## amorphous InGaZnO4 quenched at 3 K/ps, Ga atom (bonded to 4 O; 2.87 Å from the defect) at an O vacancy (charge +2; the missing O was bonded to 1 In, 1 Ga and 2 Zn; nearest metals Zn at 2.1 Å, Zn at 2.2 Å, Ga at 2.2 Å, In at 2.3 Å and Ga at 2.9 Å)
HSE06 on r2SCAN geometries results
remark: such values missed their lab check; a learned potential made the glass
quadrupole coupling C_Q of ⁷¹Ga: 16.7 MHz

## iridium (space group Fm-3m), In(Ir)
DFT-r2SCAN results
relaxation volume (216-site supercell): 4.8 Å³
distance from the defect atom to the nearest Ir atom: 2.77 Å
Bader charge of the In defect atom: 1.04 e

## rutile TiO2/SiO2 (100) superlattice, 2 and 2 cation planes in turn, stress-free, space group Pmn21
HSE06 on r2SCAN+rVV10 geometries results
remark: not checked against measurements
calculated band gap: 3.27 eV

## hydroxylated monoclinic ZrO2(-111) with 4.5 bridging OH nm⁻², reaction O-H* + Ru(PhEt)(Et-chd) → O-Ru(PhEt)(Et-chd·H)* (Ru(PhEt)(Et-chd) = (1-ethyl-1,4-cyclohexadiene)(ethylbenzene)ruthenium), 1.33 nm² cell
r2SCAN+rVV10 results
remark: this method missed its lab check on barriers; a lower path may exist
activation barrier (from the adsorbed state): 1.33 eV
transition-state energy (relative to the separated reactants): 0.20 eV

## 4H-SiC(0001), with one OH on each top Si atom, ordered monolayer of the silanetriol C8H20O3Si (O-H* + R-Si(OH)3 → O-Si(OH)2R* + H2O, R = octyl)
r2SCAN+rVV10 on rev-vdW-DF2 geometries results
remark: not checked against measurements; on the hexagonally stacked one of this polytype's two terraces; the silanes aren't cross-linked; a small difference, which magnifies errors
reaction energy per added molecule (on going from 3.49 to 4.07 per nm², negative if favourable): -1.5 eV
reaction energy per added molecule (on going from 4.07 to 4.88 per nm², negative if favourable): 2.4 eV

## a free-standing (100) film of 8 cation layers cut from tetragonal (P42/nmc) Hf0.5Zr0.5O2, indexed on a 3.6 × 3.6 × 5.2 Å cell, Hf and Zr in alternate planes, with 2 H2O taken up on each face per 37 Å² cell
r2SCAN on r2SCAN+rVV10 geometries results
remark: the same calculation in r2SCAN+rVV10 missed its lab check
surface energy (mean of both faces, relative to the crystal and free H2O at 0 K): 0.13 J/m2

## He + Xe system (two neutral atoms in free space), lowest electronic state found, classical scattering by the repulsive part of the potential, by centre-of-mass energy
scalar-relativistic CCSD(T) results
remark: the same calculation in r2SCAN missed its lab check on noble gases' repulsion below 80 eV
momentum-transfer cross section (at 100 eV): 2.05 Å²
momentum-transfer cross section (at 300 eV): 1.00 Å²
momentum-transfer cross section (at 1000 eV): 0.388 Å²
momentum-transfer cross section (at 3000 eV): 0.144 Å²

## gas-phase reaction WCl5 + cyclo[NHSiH2NHSiH2] → W(cyclo[NSiH2NHSiH2])Cl4 + HCl, second reactant: a molecular model of a silazane ring of two Si; surface modeled: silicon nitride
PW6B95-D3(BJ)//ωB97X-D3(BJ) results
remark: not checked against measurements; a structure keeps a stray imaginary mode; strong spin-orbit coupling is left out
reaction enthalpy at 298 K: -46.5 kJ/mol

## nickel monoaluminide (space group Pm-3m), step along [011] on the Al-terminated (100) surface, unreconstructed, one layer high, from the vicinal (3 -1 1) surface with terraces 6.1 Å wide, second lowest-energy edge termination in PBEsol at midway chemical potentials, whose least coordinated atom is Al with 6 neighbours, stoichiometric
DFT-PBEsol results
remark: the same calculation in r2SCAN+rVV10 missed its lab check
step formation energy per period: 467 meV
step formation energy per length: 115.3 meV/Å

## non-crystalline In–Ga–Zn oxide with [In]:[Ga]:[Zn] = 2:1:1, O atom (bonded to 2 In, 1 Ga and 1 Zn; 2.53 Å from the defect) at interstitial H (charge -1; as H on metal; nearest metals Ga at 1.8 Å, In at 2.1 Å, Zn at 2.6 Å, Zn at 2.7 Å and In at 3.0 Å)
HSE06 on r2SCAN geometries results
remark: such values missed their lab check; a learned potential made the glass; usually not the lowest form at this charge
quadrupole coupling C_Q of ¹⁷O: -1.51 MHz

## pseudomorphic Al0.25Ga0.75N/GaN(0001), Al atom (bonded to 3 N at 1.88 to 1.89 Å; 1.9 Å from the defect's centre; 1.0 Å into the Al0.25Ga0.75N from the interface at the N face (000-1) of GaN) at an N vacancy (charge 0; spin moment 1 μB; 0.9 Å into the GaN from the interface at the N face (000-1) of GaN) in a stack
HSE06 ΔSCF results
remark: atoms' shifts narrowly missed their lab check; one small model of the interface; the alloy is an ordered stand-in; the mean of any spin-split line; includes a move of the unpaired electrons, which photoemission may not show; the frozen core made Al's shifts 12% off in test molecules
core-level Al 2p binding-energy shift (relative to the same atom without the defect): 0.04 eV

## gas-phase reaction SiMe3(OAc) → SiMe3 + OAc
ωB97M-V//PBE0-D3(BJ) results
remark: not checked against measurements
bond dissociation enthalpy at 298 K: 526.6 kJ/mol
Gibbs energy of reaction at 298 K and 1 bar: 471 kJ/mol
Gibbs energy of reaction at 500 K and 1 bar: 432 kJ/mol
Gibbs energy of reaction at 700 K and 1 bar: 394 kJ/mol

## gas-phase oxidative addition Mo(CH2CHCH2)Cp(CO) + HCl → MoH(CH2CHCH2)CpCl(CO)
PW6B95-D3(BJ)//ωB97X-D3(BJ) results
remark: the same calculation in ωB97M-V missed its lab check on activation energies; part of the path wasn't followed, so the barrier may be higher
activation enthalpy at 298 K (from separated reactants, singlet path): -48.5 kJ/mol

## a-InZnO (In:Zn = 1:1), In atom (bonded to 6 O; 3.18 Å from the defect) at interstitial H (charge -1; as H on metal; nearest metals In at 1.8 Å, Zn at 2.3 Å, Zn at 2.6 Å, Zn at 2.7 Å and In at 3.2 Å)
DFT-r2SCAN results
remark: such values missed their lab check, which had only other elements; a learned potential made the glass; usually not the lowest form at this charge
quadrupole coupling C_Q of ¹¹⁵In: -116 MHz
field-gradient asymmetry η: 0.53

## one Mg atom on free-standing monolayer 1H-MoSe2 with two neighbouring empty Se columns
RPBE on r2SCAN+rVV10 geometries results
remark: the same calculation in r2SCAN+rVV10 missed its lab check
binding energy (at its deepest site, against the free atom, positive if bound): 1.66 eV
energy relative to the free atom (at the transition state for passing through): -0.73 eV
energy relative to an adatom on the pristine sheet (at its deepest site): -1.64 eV
energy relative to an adatom on the pristine sheet (at the transition state for passing through): -0.72 eV

## CH3(ads) on Rh(111)
r2SCAN+rVV10//rev-vdW-DF2 results
remark: the same calculation in rev-vdW-DF2 missed its lab check; the slab's lower magnetic state isn't used
adsorption energy (negative if bound): -2.13 eV
formation energy (against CH4(g) and H2(g)): 0.21 eV